{"formula": "AsGa2InP2", "sg": "I-4m2", "case": "(001) plane strained biaxially by +3.6%, remaining dimensions unchanged", "xc": "SCAN0", "computed band gap [eV]": 1.69}
{"formula": "Ti2PtS4Se2", "sg": "P3m1", "xc": "MVS", "remark": "doubtful: so small a gap may close between the k-points", "computed band gap [eV]": 0.03}
{"formula": "Rb4I3BrF4", "sg": "Amm2", "case": "+1% uniaxial strain along [001]", "xc": "WC", "computed band gap [eV]": 1.31}
{"formula": "CrB-type ScSi", "case": "uniaxially strained by -2% along [010]", "observed": "unstrained ScSi (Cmcm): band gap 0 eV (metallic, no gap)", "xc": "r2SCAN meta-GGA", "computed band gap [eV]": 0.00}